First-principles data

With r2SCAN meta-GGA, we obtain for NiSb2O6 [Cmmm] a magnetic moment per atom of 0.22 Bohr magnetons per atom.
Calculations on WTa2Mo2C5 [R3m] with LAK (remark: doubtful: it includes the strain energy of another functional's geometry) yield an E_form of -0.11 eV/atom.